First-principles data

amorphous InGaZnO4, O atom (bonded to 1 In, 1 Ga and 1 Zn at 1.85 to 2.10 Å), defect-free, quenched sample 2 by r2SCAN with semicore states (remark: such values missed their lab check; a learned potential made the glass) → ¹⁷O quadrupole coupling constant (C_Q) 4.87 MHz